Calculated properties

| compound | symmetry | system | lab value | theory | remark | result |
|---|---|---|---|---|---|---|
| SrCaAg2As2 | P-3m1 | - | - | rev-vdW-DF2 | - | magnetization M 0.00 μB per atom |
| Dy3GaO6 | Cmc2_1 | - | - | DFT (r2SCAN) | 4f levels left out | calculated band gap 4.30 eV |
| BaAg2Se2 | Pnma | (101) slab | - | r2SCAN+rVV10 | - | E_surf 0.66 J m-2 |
| CaDyLuTa2WN6 | C222_1 | - | - | DFT (r2SCAN) | 4f moments left out | magnetization M 0.00 μB per atom |
| Sr2Bi2O5 | Pnma | - | - | Boltzmann equation in r2SCAN | - | fractional contribution of intermode tunnelling to κph at room temperature from the phonon Boltzmann equation in r2SCAN 9.52 %; max-to-min anisotropy ratio of the phonon thermal conductivity at room temperature from r²SCAN BTE calculations 2.12; lowest directional κL at room temperature (r2SCAN) 1.80 W m⁻¹ K⁻¹; average relative linewidth ⟨Γ/ω⟩ at room temperature from the r2SCAN phonon Boltzmann equation 3.04 %; orientation-averaged phonon thermal conductivity at room temperature from r²SCAN Boltzmann transport calculations 2.98 W m⁻¹ K⁻¹ |
| NaZnInWN4 | Pc | - | - | hybrid DFT (HSE06) | - | mean atomic volume 14.1 Å^3/atom |
| PbSeO3 | R3m | - | PbSeO3 (P21/m): band gap = 3.17 eV | DD-r2SCANH with spin-orbit coupling | - | calculated band gap 3.87 eV |
| TlB4N4 | P2/m | - | - | r2SCAN+rVV10 | - | lowest plasma energy ħω_p over all polarisations 0.90 eV; intermediate-to-maximum principal plasma frequency ratio 0.99; solar absorptance of a flat surface 50 %; visible light transmittance of a film 10 nm thick 95 %; −Re(ε)/Im(ε) at a wavelength of 1550 nm 6.55; optical reflectance for 1550 nm light 65 % |